First-principles data

| compound | case | functional | remark | result |
|---|---|---|---|---|
| a Si vacancy near the interface of SiO2 on 4H-SiC(1-100) | 1.0 Å into the 4H-SiC from interface 1, at a site bonded to 3 C + 1 O | DFT-HSE06 | one site in one model; its rebonding leaves an atom further out short of a bond | total spin moment in charge state -2 0.00 μB; R_min(C-C) across the vacancy (charge -2) 1.58 Å |
| one F atom on free-standing monolayer 1H-WSe2 lacking two Se atoms, one from each face and as near each other as possible | TS geometry for crossing the membrane | rev-vdW-DF2 on r2SCAN+rVV10 geometries | bonds of the sheet break open | total magnetic moment μ_tot (spin contribution) 1 μB |